| Crystal | Space group | Functional | Result |
|---|---|---|---|
| MgPt6Cu | Fm-3m | r²SCAN | mean Bader charge (Mg) 1.66 e; mean Bader charge (Pt) -0.36 e; mean Bader charge (Cu) 0.52 e |
| IrSc₂Zn | P4/mmm | r²SCAN | mean Bader charge (Sc) 1.56 e; mean Bader charge (Ir) -2.13 e; mean Bader charge (Zn) -0.99 e |
| Ir₈Mg | I4/mmm | r²SCAN | mean Bader charge (Mg) 1.64 e; mean Bader charge (Ir) -0.21 e |
| Al₃Ba₂Mg₉ | C2/c | r²SCAN | mean Bader charge (Ba) 0.96 e; mean Bader charge (Mg) 0.95 e; mean Bader charge (Al) -3.24 e |
| La6BO6N3 | Cmcm | r²SCAN | mean Bader charge (La) 2.04 e; mean Bader charge (B) 2.14 e; mean Bader charge (O) -1.39 e; mean Bader charge (N) -2.00 e |
| cubic SrZrO3 | Pm-3m | r²SCAN | mean Bader charge (Sr) 1.65 e; mean Bader charge (Zr) 2.65 e; mean Bader charge (O) -1.43 e |
| C₁₅H₈Cl₅NO | P1̄ | r2SCAN+rVV10 | mean Bader charge (C) 0.18 e; mean Bader charge (H) 0.07 e; mean Bader charge (O) -1.16 e; mean Bader charge (N) -1.29 e; mean Bader charge (Cl) -0.17 e |
| Al₃C₃Ta₄W₂ | C2/c | r²SCAN | mean Bader charge (Ta) 1.09 e; mean Bader charge (W) -0.01 e; mean Bader charge (Al) 0.39 e; mean Bader charge (C) -1.84 e |
| CuFeZn₄ | Cmmm | r²SCAN | mean Bader charge (Fe) 0.18 e; mean Bader charge (Cu) -0.21 e; mean Bader charge (Zn) 0.01 e |
| PuSe₄SnTl₂ | P2/m | r2SCAN+rVV10 | mean Bader charge (Tl) 0.55 e; mean Bader charge (Pu) 1.76 e; mean Bader charge (Sn) 1.01 e; mean Bader charge (Se) -0.97 e |
| AuCaNiSi₂ | I4̄m2 | r²SCAN | mean Bader charge (Ca) 1.41 e; mean Bader charge (Ni) -0.26 e; mean Bader charge (Au) -1.28 e; mean Bader charge (Si) 0.07 e |
| InN₂SnTi₄ | P6̄m2 | r²SCAN | mean Bader charge (Ti) 1.42 e; mean Bader charge (In) -0.87 e; mean Bader charge (Sn) -0.93 e; mean Bader charge (N) -1.95 e |